DFT results

Task: estimate the r2SCAN+rVV10 result for Ag2NiCu [P4/mmm].
Answer: formation energy 0.23 eV/atom

Q: What does DFT (PBEsol) give for Sc5Nb2O12 [No. 12] (biaxially strained by -1.5% in the (100) plane)?
A: The volume is 11.2 Å³/atom.

Task: estimate the PET-OMat-S (machine-learned potential) result for TiCoCuAl [No. 47] (remark: without LO-TO splitting).
Answer: highest zone-center phonon frequency 336 cm-1

Task: estimate the M06-SX result for In2AlP2As [No. 119] (biaxially strained by +0.8% in the (001) plane).
Answer: calculated band gap 1.80 eV

Task: estimate the SevenNet-0+D3(BJ) (machine-learned potential) result for MnTe [No. 36] (biaxially strained by -2.4% in the (100) plane) (remark: doubtful).
Answer: energy relative to the unstrained cell 4.231 meV/atom and mean in-plane stress, positive in tension -0.774 GPa

Q: What does DFT (PBEsol) give for Hf2CuAs4 [P-4m2]?
A: The volume is 17.7 Å³/atom.

Q: What does GLLB-SC give for BeZn3S2Se2 [No. 35]?
A: The mean electron effective mass is 0.21 m_e.

Q: What does hybrid DFT (HSE06) give for Hf2OS [No. 194]?
A: The density of states within about 0.2 eV of the Fermi level is 0.253 states/eV per atom.

Task: estimate the PET-MAD-S 1.6 (machine-learned potential) result for Mg3Cd2HgS6 [P3m1].
Answer: shear modulus (Hill average) 17.24 GPa, Young's modulus (Hill average) 47.08 GPa, elastic constant C11 82.39 GPa, elastic constant C12 49.75 GPa, elastic constant C13 42.28 GPa and elastic constant C33 90.22 GPa

Task: estimate the SevenNet-l3i5 (machine-learned potential) result for KTaF6 [Fm-3m].
Answer: shear modulus (Hill average) 4.75 GPa, Young's modulus (Hill average) 13.02 GPa, elastic constant C11 39.82 GPa, elastic constant C12 5.01 GPa, elastic constant C44 1.16 GPa and Poisson's ratio (Hill average) 0.369

Q: What does DFT (r2SCAN) give for CuHg2InSe4 [No. 121]?
A: The density is 6.894 g/cm³, the mean distance to the nearest neighbour is 2.510 Å, the lattice constant a is 5.957 Å, the lattice constant c is 12.16 Å and the mean distance from the In site to its 4 nearest neighbours is 2.627 Å.

Task: estimate the optB88-vdW result for TaVCSi [No. 164].
Answer: volume 12.7 Å³/atom

Q: What does PBEsol+D3 give for ordered Zn0.25Hg0.75Te [No. 215]?
A: The volume is 32.4 Å³/atom.

Task: estimate the PBEsol+D3(BJ) result for MgCdSn2Bi4 [I-4].
Answer: formation energy 0.15 eV/atom

Q: What does AM05+SOC give for Ba2SrMg [No. 216]?
A: The formation energy is 0.05 eV/atom.

Task: estimate the MEAM (force field) result for L12 FePd3 (at p = 10 GPa).
Answer: lowest optical phonon at the zone centre (negative if imaginary) 138.9 cm⁻¹

Q: What does DFT (LDA) give for Al3Ni2 [Immm]?
A: The density of states within about 0.2 eV of the Fermi level is 0.425 states/eV per atom.

Task: estimate the DFT (r2SCAN) result for ordered Sr0.75Ca0.25S [No. 65].
Answer: lattice constant a 8.431 Å, lattice constant b 11.92 Å, lattice constant c 4.215 Å, density 3.381 g/cm³, mean distance to the nearest neighbour 2.954 Å and mean distance from Sr to its 6 nearest neighbours 2.998 Å

Q: What does hybrid DFT (HSE06) give for ordered SrS0.5Te0.5 [No. 160] (in the Ba2STe lattice)?
A: The calculated band gap is 2.37 eV.

Task: estimate the PET-OMat-S (machine-learned potential) result for Sc4AsSe3 [No. 65] (biaxially strained by +1% in the (001) plane) (remark: without LO-TO splitting).
Answer: highest zone-center phonon frequency 249 cm-1

Task: estimate the hybrid DFT (HSE06) result for WRuIr2 [I-4m2].
Answer: volume 14.2 Å³/atom

Task: estimate the DFT (PBEsol) result for HfSi2O6 [No. 8].
Answer: formation energy -2.81 eV/atom

Experimentally, TiSe2 (P-3m1) has a = 3.54, c = 5.99 Å (CdI2 type (C6)) and a density of 5.26 g/cm³ (hexagonal).
Q: What does r2SCAN+D3(BJ) give for 1T-TiSe2 [No. 164]?
A: The lattice constant a is 3.527 Å, the lattice constant c is 6.068 Å, the density is 5.229 g/cm³, the mean distance to the nearest neighbour is 2.545 Å and the mean distance from Se to its 3 nearest neighbours is 2.545 Å.

Q: What does DD-r2SCANH+SOC give for RhSbSe [No. 198]?
A: The calculated band gap is 1.04 eV.

Task: estimate the DFT (LDA) result for InCu2SiS4 [I-42m].
Answer: volume 18.8 Å³/atom

Q: What does PET-OMat-S (machine-learned potential) give for MgAuSb [No. 216] (remark: without LO-TO splitting)?
A: The highest zone-center phonon frequency is 174 cm-1.

Task: estimate the hybrid DFT (HSE06) result for GeBi2Se4 [R-3m] (at 1.5 GPa).
Answer: calculated band gap 0.68 eV

Q: What does TASK give for InAlPSb [No. 25]?
A: The calculated smallest direct gap is 1.204 eV.

Q: What does r2SCAN+D3(BJ)-ATM give for Y3Ir2Au [No. 123]?
A: The density of states within about 0.2 eV of the Fermi level is 0.484 states/eV per atom.

Q: What does DFT (r2SCAN) give for half-Heusler TaRhSn (remark: without LO-TO splitting)?
A: The highest zone-center phonon frequency is 223 cm-1.

Q: What does r2SCAN+rVV10 give for TiPtRhZn [No. 119]?
A: The calculated band gap is 0.00 eV.

Q: What does DFT (PBEsol) give for Sn2Si5Ge [Pm]?
A: The volume is 23.5 Å³/atom.